{"formula": "normal spinel magnesium aluminate", "case": "point defect Ca(Al)", "xc": "r2SCAN", "closest calcium–oxygen distance, charge state 0 [Å]": 2.15, "magnitude of the Ca displacement from its lattice site for defect charge 0 [Å]": 0.02, "closest calcium–oxygen distance, charge state -1 [Å]": 2.21, "magnitude of the Ca displacement from its lattice site for defect charge -1 [Å]": 0.00}